First-principles data

* RhSb3Se8 (space group R-3m): r2SCAN+D3(BJ) formation energy -0.29 eV per atom
* Cu2ZnSnS4 (space group I-42m), Nb substituting for Sn, 1 in 4: DFT-PBEsol (remark: doubtful: the moment doesn't fit the electron count, so bands are partly filled on this k-mesh) total spin moment per cell 0.555 μB, largest on-site spin moment 0.302 μB